bare amorphous InGaZnO₄ substrate, C atom (in CH3; bonded to 3 H, and to In of the surface) of reacted AlMe3 (split into C2H6Al (on O and Zn) and CH3 (on In)), coverage 0.86 per nm² by HSE06 ΔSCF on r2SCAN+rVV10 geometries (remark: not checked against measurements; one small patch, and a learned potential made the glass; other products may be lower) -> core-level C 1s binding-energy shift (relative to C bonded to 3 H and Al in gaseous AlMe3) 0.08 eV
SiO₂(101) (α-cristobalite, 4.9 single silanols/nm²), band of the umbrella of CH3 bonded to N (mixed with the antisymmetric deformation of CH3 bonded to Si; 2 modes per cell) at the reacting site after the step O-H* + SiMe2(NMe2)2 → O-SiMe2(NMe2)* + HNMe2, 1.6 nm² cell by r2SCAN+rVV10 (remark: such values missed their lab check in r2SCAN+rVV10; the product may have lower forms) -> harmonic wavenumber of the band's lowest mode 1432 cm-1, harmonic wavenumber of the band's highest mode 1462 cm-1